Within r²SCAN on r²SCAN+rVV10 geometries, polar orthorhombic Pca2₁ HfO2 with a proton bound to O at the 180° domain wall on (010) (with the tetragonal pattern reversed and the polar layers in register, which is locally Pbca, charge +1, defect at (0.25, 0.75, 0.25) of the non-polar parent's cell, 3-fold O site, one defect per 53 Å² of wall, wall moving with oxygen staying in its cation tetrahedron) (remark: not checked against measurements; a lower path may be missing; uncorrected for its images' field, which can attract the wall) is found to have a barrier for the wall to step through the defect (easier direction) of 2.513 eV, a barrier for the wall to step through the defect (harder direction) of 2.559 eV, a highest overall climb for the wall to pass the defect (easier direction) of 2.544 eV and a highest overall climb for the wall to pass the defect (harder direction) of 2.559 eV.
lithium substituting for zinc at the 180-degree domain wall on (21-30) in wurtzite ZnO (an IDB* broken by a kink at every 2.5 cells, which steps forward by shifting these kinks along, carrying one defect of charge -1 on every 89 Å² of wall) was studied in HSE06 on r²SCAN+rVV10 geometries (remark: not checked against measurements; uncorrected for its images' field, which can attract the wall), where its barrier for the wall to step through the defect (easier direction) equals 0.449 eV, its barrier for the wall to step through the defect (harder direction) equals 0.449 eV, its highest overall climb for the wall to pass the defect (easier direction) equals 0.548 eV and its highest overall climb for the wall to pass the defect (harder direction) equals 0.580 eV.
Within r²SCAN on r²SCAN+rVV10 geometries, an Y_Hf–V_O pair at the 180° domain wall lying in the (010) plane of the polar o-phase (Pca2₁) of HfO2 (with the tetragonal pattern reversed and the polar layers in register, which is locally Pbca, charge +1, defect at (0, 0, 0) and (0.25, -0.25, -0.25) of the non-polar parent's cell, 3-fold O site, one defect per 53 Å² of wall, wall moving with oxygen staying in its cation tetrahedron) (remark: not checked against measurements; uncorrected for its images' field, which can attract the wall) is found to have a barrier for the wall to step through the defect (easier direction) of 0.485 eV, a barrier for the wall to step through the defect (harder direction) of 0.756 eV, a highest overall climb for the wall to pass the defect (easier direction) of 2.148 eV and a highest overall climb for the wall to pass the defect (harder direction) of 2.303 eV.
substitutional Mg_Zr defect at the (010) 180° domain wall of Pca2_1 ZrO2 (DW type: locally Pbca with tetragonal pattern inverted and no polar-layer offset, charge: -2, defect position in nonpolar parent cell: (0, 0, 0), DW area per defect: 54 Å², DW motion: O through the cation plane) was studied in r²SCAN on r²SCAN+rVV10 geometries (remark: not checked against measurements; uncorrected for its images' field, which can attract the wall), where its barrier for the wall to step through the defect (easier direction) equals 0.774 eV, its barrier for the wall to step through the defect (harder direction) equals 0.818 eV, its highest overall climb for the wall to pass the defect (easier direction) equals 0.784 eV and its highest overall climb for the wall to pass the defect (harder direction) equals 0.818 eV.
V_O point defect at the 180° DW on (010) in o-ZrO2 (Pca2_1) (DW type: locally Pbca with tetragonal pattern inverted and no polar-layer offset, charge: 0, defect position in nonpolar parent cell: (0.25, 0.75, 0.25), site: 3-fold O, DW area per defect: 54 Å², DW motion: O through the cation plane) was studied in LDA on r²SCAN+rVV10 geometries (remark: not checked against measurements), where its barrier for the wall to step through the defect (easier direction) equals 0.585 eV, its barrier for the wall to step through the defect (harder direction) equals 0.651 eV, its highest overall climb for the wall to pass the defect (easier direction) equals 0.732 eV, its highest overall climb for the wall to pass the defect (harder direction) equals 0.752 eV and its barrier for the same area of wall without the defect equals 0.690 eV.
yttrium substituting for aluminum at the 180-degree domain wall on (11-20) in wurtzite AlN (armchair-type IDB, defect with net charge 0e, defect coverage of one per 107 Å², planar wall displacement) was studied in r²SCAN+rVV10 (remark: not checked against measurements), where its barrier for the wall to step through the defect (easier direction) equals 1.841 eV, its barrier for the wall to step through the defect (harder direction) equals 1.841 eV, its highest overall climb for the wall to pass the defect (easier direction) equals 2.156 eV, its highest overall climb for the wall to pass the defect (harder direction) equals 2.156 eV and its barrier for the same area of wall without the defect equals 2.042 eV.
a vacancy of Li at the 180° domain wall on (11-20) in R3c LiTaO3 (Y-type wall, q = -1, defect at (0.25, 0.25, 0.25) in the rhombohedral cell of the paraelectric parent, 81 Å² of wall per defect) was studied in r²SCAN on r²SCAN+rVV10 geometries (remark: not checked against measurements; uncorrected for its images' field, which can attract the wall), where its barrier for the wall to step through the defect (easier direction) equals 0.074 eV, its barrier for the wall to step through the defect (harder direction) equals 0.102 eV, its highest overall climb for the wall to pass the defect (easier direction) equals 0.179 eV and its highest overall climb for the wall to pass the defect (harder direction) equals 0.181 eV.
indium substituting for aluminum at the 180-degree domain wall on (10-10) in wurtzite AlN (inversion boundary IDB* with zigzag structure, defect with q = 0, periodic wall area 93 Å² per defect, wall moved without bending) was studied in LDA on r²SCAN+rVV10 geometries (remark: not checked against measurements), where its barrier for the wall to step through the defect (easier direction) equals 3.185 eV, its barrier for the wall to step through the defect (harder direction) equals 3.261 eV, its highest overall climb for the wall to pass the defect (easier direction) equals 3.338 eV, its highest overall climb for the wall to pass the defect (harder direction) equals 3.341 eV and its barrier for the same area of wall without the defect equals 2.976 eV.